| formula | symmetry | method | maximum local spin magnetic moment μ_spin within a sphere [μ_B] |
|---|---|---|---|
| PuBO3 | P2_1/m | r2SCAN+U | 4.45 |
| Ba2ZrTcO6 | Fm-3m | r²SCAN | 1.65 |